At the optB88-vdW//rev-vdW-DF2 level, AlHCl2* → AlHCl* + Cl* on D0₂₃-ZrAl3(110), Al-terminated (remark: the same calculation in rev-vdW-DF2 missed its lab check) shows an activation energy from the adsorbed reactant of 0.28 eV and a transition-state energy referenced to the vapor-phase reactant of -1.83 eV.

At the rev-vdW-DF2 level, the reaction Cu(iPr-amd)* → Cu(CH3CH(CH2)NC(CH3)NCH(CH3)CH3)* + H* on Al-terminated θ-CuAl2(001) precovered with 5.5 C2H5 per nm² (1.83 nm² cell, iPr-amd: N,N'-diisopropylacetamidinate) (remark: this method missed its lab check on clean surfaces' barriers; the surface itself rearranges; the layer rearranges into a higher form than its reference, and a lower one may exist; an adsorbed state may be short-lived) shows an activation energy from the adsorbed reactant of 1.94 eV.